In4Se3S in P3m1, neutral S-on-Se antisite defect (site 3 of 3), 32-atom supercell
functional: PBE+D3(BJ)
mean outward shift of the defect site's first shell of neighbours: -0.033 Å
largest shift of a host atom: 0.033 Å

rhombohedral GeSe, neutral interstitial Cu atom, supercell size: 32 atoms, chemical potential limit: Se-rich
functional: DFT (PBEsol)
formation energy: 1.36 eV

(100)-oriented CeRuPO surface in P4/nmm, 4.0-Å-thick slab
functional: DFT (PBEsol)
remark: doubtful
density of states within about 0.2 eV of the Fermi level: 1.327 states/eV per atom

HfZrO4 in Pmn21, Sc substituting for Zr, 1 in 4
functional: DFT (PBEsol)
remark: doubtful
net spin moment of the cell: 0.111 μB
largest spin moment on one atom: 0.011 μB